| compound | space group | system | functional | remark | result | experiment |
|---|---|---|---|---|---|---|
| cubic tungstic oxide | - | - | HSE06 hybrid DFT | - | theoretical E_gap 1.7 eV | WO3 (P21/c): band gap = 2.8 eV (n-type) |
| Ni5Cu3 | R-3m | - | r2SCAN meta-GGA | doubtful | spin polarisation near the Fermi level -65.49 % | - |
| Sc3InGa2Al4As10 | C2 | - | r2SCAN meta-GGA | - | atomic volume 25 A^3/atom | - |
| FeGe2C6P6 | P-3, no. 147 | cell parameters taken from FePb2C6P6 | rVV10 | - | C33 10.60 GPa; C44 9.74 GPa; Hill-averaged Poisson ratio 0.152 | - |
| Cd3Al2O6 | R3m, no. 160 | - | DFT (PBEsol) | - | frequency of the lowest Γ-point optical mode (negative values denote imaginary frequencies) 21.02 cm^-1 | - |
| LaSO | Cmce, no. 64 | [100], [001] shear strain component = +3.6% | mBEEF | - | E(ε) − E(0) 1.925 meV atom⁻¹; shearing stress (τ) 0.879 GPa | - |
| Ti10Zn8GaGe | I4/mmm, no. 139 | - | HSE06 hybrid DFT | - | atomic volume 15 A^3/atom | - |
| Ge3AsO4F3 | R3 | - | HSE06 hybrid DFT | - | theoretical minimum direct band gap 5.194 eV | - |